DFT results

HSE06-D3(BJ)//r²SCAN+rVV10 gives the reaction Al(py)* + 3 F* → Al vacancy + AlF3(py)(g) (py = pyridine) at a top Al atom (originally bonded to 5 F) on a-AlF3 (A = 1.39 nm² per surface cell) (remark: not checked against measurements; one site of one small amorphous model) a desorption energy of the volatile etch product of 3.23 eV. RPBE//r²SCAN+rVV10 predicts that the reaction Zr(NMe2)2* + 2 F* → Zr vacancy + ZrF2(NMe2)2(g) at a top Zr atom (originally bonded to 6 F) on a-ZrF4 (A = 1.39 nm² per surface cell) (remark: not checked against measurements; a state may be metastable; one site of one small amorphous model) has a desorption energy of the volatile etch product of 0.86 eV. rev-vdW-DF2//r²SCAN+rVV10 gives the reaction Sn(CH3COO)4* → Sn vacancy + Sn(CH3COO)4(g) at a top Sn atom (originally bonded to 6 F) on SnF4 surface with (001) orientation (A = 1.65 nm² per surface cell) (remark: not checked against measurements) a desorption energy of the volatile etch product of 3.18 eV.